Crystal  Space group  Case  Theory  Result
Zr6Cr3Ir2Pd  Cmmm, no. 65  -  r2SCAN+rVV10  magnetic moment per atom 0.27 μB per atom
cubic perovskite CaSnO3  -  -  rigid-ion Morse (force field)  frequency of the lowest Γ-point optical mode (negative values denote imaginary frequencies) -37.83 cm^-1
KHCl2  R-3m, no. 166  using the TlHCl2 cell parameters  r2SCAN  mean nearest-neighbor separation 1.980 Å; mean bond length between the K site and its 6 nearest neighbours 3.241 Å
NaIrS2  P-3m1, no. 164  -  r2SCAN+D3(BJ)-ATM  reciprocal of the direction-averaged inverse hole effective mass 0.902 m_e
Rb2ZnH4  I4/mmm, no. 139  -  r2SCAN  electron effective mass m* 0.36 m_e
Ag2AlGaS2Te2  P1, no. 1  -  optB86b-vdW  formation energy -0.47 eV atom⁻¹
Na3Ba3AsSb2  P-62m, no. 189  -  rVV10  electron effective mass m* 0.15 m_e
Mg3Y3IrSi2  P-62m, no. 189  -  optB86b-vdW  density of states N(E) averaged over approximately E_F ± 0.2 eV 0.499 states/eV per atom